When CoMnFeO4 (Pnma) is calculated with r²SCAN+U, the mean atomic volume is 10.8 A^3/atom.